First-principles data

formula  space group  method  remark  result
CsVS3  C222_1  r²SCAN  without LO-TO splitting  highest zone-center phonon frequency 493 cm⁻¹
YSc2InN  P4/mmm  HSE  -  volume 19 Å³ per atom
chalcopyrite Ga0.5Al0.5As  I-42d  DFT-LDA  -  volume 22 Å³ per atom
ordered Mg0.25Cd0.5Zn0.25  Fm-3m  GGA-PBEsol  -  lowest optical phonon at the zone centre (negative if imaginary) 88.13 cm⁻¹